A (11-20) thin film of gadolinia (Gd<sub>2</sub>O<sub>3</sub>) (ca. 7 Å thick, outermost gadolinium exchanged for lanthanum) was studied in PBEsol, where its magnetic moment equals 1.4 Bohr magnetons per atom. ordered In<sub>0.6</sub>Al<sub>0.4</sub>P<sub>0.8</sub>Sb<sub>0.2</sub> (R3m, No. 160) was studied in PET-OMAD-S (machine-learned potential), where its atomic volume equals 25 Å³/atom. Within revTPSS, the (001) surface plane of INaO<sub>4</sub> (C2/c, No. 15) (11.7 Å thick layer) is found to have a conduction band minimum below the vacuum level of 5.8 eV. Within HSE06, the (100) surface of HgS (Pmn21) (3.8 Å film) is found to have a theoretical smallest valence-to-conduction band gap at the same k-point of 1.800 eV. Experiment gives bulk HgS (α (cinnabar, hexagonal), P3121) a band gap of 2.0 eV. Within r2SCAN, the (010) surface plane of TlNi<sub>3</sub>O<sub>6</sub> (thallium nickel oxide) (C2/m, No. 12) (8.4 Å thick layer) is found to have a mean nearest-neighbor separation of 1.923 Å, a film thickness (nucleus to nucleus) of 6.881 Å and a minimum distance between any two atoms of 1.774 Å. Within LDA, CuNiO<sub>2</sub> (copper nickel oxide) (I4<sub>1</sub>22, No. 98) (remark: doubtful: it includes the strain energy of another functional's geometry) is found to have a ΔH<sub>f</sub> of -0.9 eV per atom. The (11-20) surface plane of AlAs<sub>3</sub>Ga<sub>4</sub>N<sub>2</sub> (R3m, No. 160) (3.7 Å thick layer) was studied in HSE06, where its ionization energy equals 6.0 eV. Within BEEF-vdW, the (11-20) surface of Mg2YCu2Ge2 (R-3m) (10.5 Å film) is found to have a work function of 4.1 eV. Within LDA, Al<sub>2</sub>As<sub>5</sub>Ga<sub>3</sub>InP (R3, No. 146) (remark: doubtful: it includes the strain energy of another functional's geometry) is found to have a ΔH<sub>f</sub> of -0.4 eV per atom. Within PBEsol+DMFT, VNbO<sub>4</sub> (vanadium niobium oxide) (Pmma, No. 51) is found to have a highest long-lived on-site d-electron moment in the paramagnetic (PM) phase of 1.876 Bohr magnetons and a largest instantaneous d-electron local moment of 2.155 Bohr magnetons. ordered ScTe<sub>0.5</sub>Se<sub>0.5</sub> (R-3m, No. 166) was studied in HSE06, where its theoretical energy band gap equals 0.0 eV. Within PET-OMat-S (machine-learned potential), a lutetium-on-cerium substitution in intermetallic CeNi<sub>2</sub>Al<sub>3</sub> (P6/mmm, No. 191) (1 in every 6 substituted) is found to have a substitution energy of -0.1 eV. Within HSE06, the (111) surface plane of Cu3Au-type CrPt<sub>3</sub> (8.9 Å thick layer) is found to have a theoretical energy band gap of 0.0 eV. A neutral molybdenum antisite on the tungsten site (next to 3 As and 4 P) in ordered W<sub>0.5</sub>Mo<sub>0.5</sub>P<sub>1.25</sub>As<sub>0.75</sub> (Cm, No. 8) (supercell of 36 atoms) was studied in r2SCAN, where its DOS near E<sub>F</sub> (about ±0.4 eV) equals 0.192 states/eV per atom. Sb substituting for Pb (next to 3 Se and 3 Te) in Pb4SSe2Te (R3m) (1 in 16) was studied in HSE06 (remark: doubtful: it includes the strain energy of another functional's geometry), where its substitution energy equals 1.6 eV. Within AM05, intermetallic Pd<sub>3</sub>Bi (Pmma, No. 51) is found to have a DOS near E<sub>F</sub> (about ±0.4 eV) of 0.532 states/eV per atom.